First-principles data

r2SCAN run on PdAg6Au2 (space group C2/m) finished: volume = 17.2 A^3/atom
r2SCAN+U run on Ni2Fe3V(PO4)6 (space group R3) finished: EFG V_zz (V) = 0.57 ×10²¹ V/m², asymmetry parameter of the electric field gradient at V = 0.00, size of the V NMR quadrupolar coupling C_Q = 0.722 MHz, highest nuclear quadrupole resonance frequency of vanadium = 0.155 MHz
r2SCAN run on K3Y3RhO8 (space group R-3m) finished: EFG V_zz (Rh) = -19.8 ×10²¹ V/m², asymmetry parameter of the electric field gradient at Rh = 0.06
r2SCAN run on Ga3RhSr (space group I4mm, #107) finished: Drude plasma frequency = 5.41 eV, rms band velocity at the Fermi level = 6.49 ×10⁵ m/s, resistivity–mean free path product (ρλ) = 11.7 ×10⁻¹⁶ Ω m², minimum plasma energy ħω_p = 4.60 eV, largest principal plasma frequency = 5.78 eV, figure of merit ρλ along the optimal transport axis = 10.2 ×10⁻¹⁶ Ω m²
r2SCAN run on Ga4PtRh (space group I41/amd, #141) finished: Re ε_r at 633 nm wavelength = -13, imaginary permittivity ε″ at 633 nm = 5.2
r2SCAN run on Zn2Pt2ScLa (space group P-3m1, #164) finished: second-order elastic constant C11 = 163 GPa, second-order elastic constant C12 = 129 GPa, second-order elastic constant C13 = 71.2 GPa, second-order elastic constant C33 = 110 GPa, second-order elastic constant C44 = 16.1 GPa, second-order elastic constant C14 = -0.3 GPa
r2SCAN run on PuGd2O6 (space group P-3m1, #164) finished: volume = 13.1 A^3/atom
r2SCAN+rVV10 run on As2O2Cl6 (space group P21/c) finished: average Bader volume per As atom = 9.3 Å^3, average Bader volume per O atom = 14.9 Å^3, average Bader volume per Cl atom = 30.2 Å^3